Simulation summary

MgAl₂O₄ (I4₁/amd, No. 141), Te atom occupying an Al lattice site, 1 in 8 by HSEsol → calculated largest energy gap near the Fermi level 1.621 eV, calculated highest occupied to lowest unoccupied eigenvalue gap 1.621 eV, total spin moment m_s of the cell 1 Bohr magnetons, maximum site-projected spin moment 0.504 Bohr magnetons
InGa₃Al₂N₆ (C2, No. 5) by LDA (remark: doubtful: it includes the strain energy of another functional's geometry) → enthalpy of formation -1.00 eV per atom
Y₃In₄ (R3̄, No. 148), neutral missing In atom (8-fold site), 28-atom cell by r2SCAN → average DOS within approximately ±0.4 eV of the Fermi level 0.635 states/eV per atom
CaMg₆Cu₆ (C2/m, No. 12), neutral missing Cu atom (site 1 of 2), 26-atom cell by r2SCAN → average DOS within approximately ±0.4 eV of the Fermi level 0.392 states/eV per atom
In₇Te₁₀ (R32, No. 155), Ni atom occupying a Te lattice site (site 5 of 5), 1 in 20 by HSE06 → calculated largest energy gap near the Fermi level 1.190 eV, calculated highest occupied to lowest unoccupied eigenvalue gap 1.190 eV
ZrW₂O₈, As atom occupying an O lattice site (1-fold site) in a sheet, 1 in 24 by HSE06 → a-axis length 5.900 angstrom, thickness between the outermost atoms 7.523 angstrom, mean separation between the doped site and its nearest neighbour (NN) 2.345 angstrom, change in the in-plane area per atom -0.078 %
TiNb₅C₃ (R3, No. 146), neutral missing C atom, 36-atom cell by r²SCAN+D3(BJ)+SOC → average DOS within approximately ±0.4 eV of the Fermi level 0.547 states/eV per atom
In2Ga3P4As (Cm), neutral In vacancy (next to 4 P), 30-atom cell, from the pure elements by MS1 (remark: doubtful: it includes the strain energy of another functional's geometry) → formation energy 4.10 eV
Bi₆As₂SbS₁₁ (P1, No. 1), far pair by HSE06 (remark: doubtful: the cells may differ in a second way, such as a distortion that only some of them made, so their differences needn't come from the stated change) → calculated largest energy gap near the Fermi level 1.110 eV, calculated highest occupied to lowest unoccupied eigenvalue gap 1.110 eV
Ta2Te3, S substituting for Te (site 1 of 3) in a sheet, 1 in 18 by r2SCAN → energy of substitution -1.06 eV
Ga4BAs3Sb2 (R3m), (11-20) surface, 6.0 Å film by HSE06 → VBM depth below vacuum 5.24 eV
Y₂RuIn₃(101̄0) (P6₃/mmc, No. 194), 15.0 Å film by HSE06 → E_vac − E_F 3.41 eV
Mn₂Ni₄Au₂N (I4/mmm, No. 139) by r2SCAN (remark: not the ground state) → average DOS within approximately ±0.4 eV of the Fermi level 0.542 states/eV per atom, spin polarisation near the Fermi level -16.96 %, maximum site-projected spin moment 3.627 Bohr magnetons
SrRuFeGe₂(100) (I4̄m2, No. 119), 4.1 Å film by r2SCAN → average DOS within approximately ±0.2 eV of the Fermi level 0.447 states/eV per atom, spin polarisation near the Fermi level 8.84 %, maximum site-projected spin moment 2.893 Bohr magnetons
V₂CrCo (P4/mmm, No. 123), Fe atom occupying a Co lattice site, 1 in 8 by SevenNet-l3i5 (machine-learned potential) → energy of substitution -0.22 eV
Cd₃Se₂Te(010) (Imm2, No. 44), 19.8 Å film by bond-order (force field) → surface formation energy 0.71 J/m^2